First-principles data

Calculations on Ge₂TeS in P4/mmm, no. 123 with PBE yield an E_mix (ref. GeS and GeTe, both Fm-3m) of 101.7 meV/atom. Calculations on Ge₄Te₃S in Pm-3m, no. 221 with MS2 (remark: doubtful: the cell and its end members may not have kept one structure) yield an E_mix (ref. GeS and GeTe, both Fm-3m) of 65.77 meV/atom.